Calculated properties

Calculations on the (100) face of TiIrAu [C2/m] (17.4 Å thick) with PET-OMAD-S (machine-learned potential) yield a surface energy of 1.94 J/m2.

With SevenNet-0 (machine-learned potential), we obtain for the (001) surface of Ca8Y [I4/mmm] (10.9 Å film) a surface energy of 0.30 J/m2.

With HISS, we obtain for the (010) face of ordered GeS0.5Te0.5 [P21/m] (10.0 Å thick) (remark: doubtful: it includes the strain energy of another functional's geometry) a surface energy of 0.23 J/m2.

With PBEsol+SOC, we obtain for the (10-10) face of CsMnBr3 [P63/mmc] (6.5 Å thick) (remark: not the ground state; doubtful: it includes the strain energy of another functional's geometry) a surface energy of 0.09 J/m2.

Calculations on the (100) face of Rb2CaBr4 [C2/m] (12.2 Å thick) with DFT-LDA (remark: doubtful: it includes the strain energy of another functional's geometry) yield a surface energy of 0.17 J/m2.

With HSE06 hybrid DFT, we obtain for the (10-10) surface of LaScNi2Sn2 [P-3m1] (7.6 Å film) (remark: doubtful: it includes the strain energy of another functional's geometry) a surface energy of 1.63 J/m2.

Calculations on the (10-10) face of SrNiCu2Ga4 [R-3m] (3.6 Å thick) with GGA-PBEsol yield a surface energy of 1.20 J/m2.

Calculations on the (100) face of MoRh2Cu [I4/mmm] (3.8 Å thick) with r2SCAN meta-GGA yield a surface energy of 2.57 J/m2.

Calculations on the (10-11) face of IrPt [R-3m] (9.5 Å thick) with GGA-PBEsol yield a surface energy of 2.43 J/m2.

Calculations on the (110) face of Mo3Cr [P4/mmm] (8.7 Å thick) with HISS (remark: doubtful: it includes the strain energy of another functional's geometry) yield a surface energy of 3.56 J/m2.

With HSE06 hybrid DFT, we obtain for the (010) face of Pd6AuSb2 [C2/m] (6.2 Å thick) (remark: doubtful: it includes the strain energy of another functional's geometry) a surface energy of 1.08 J/m2.

With r2SCAN meta-GGA, we obtain for the (110) face of TiTa2 [I4/mmm] (9.3 Å thick) a surface energy of 2.27 J/m2.

Calculations on the (110) face of LaCoPdSb2 [P4/nmm] (9.0 Å thick) with MACE-MPA-0 (machine-learned potential) yield a surface energy of 0.79 J/m2.

With GGA-PBEsol, we obtain for the (001) surface of Cr2TeO6 [P42/mnm] (18.3 Å film) a surface energy of 0.71 J/m2.

Calculations on the (110) surface of Sc5NiAg4 [P4/mmm] (6.9 Å film) with PET-OMat-S (machine-learned potential) yield a surface energy of 1.04 J/m2.

Calculations on the (0001) face of Ba3CrN3 [P63/m] (10.8 Å thick) with GGA-PBEsol yield a surface energy of 0.56 J/m2.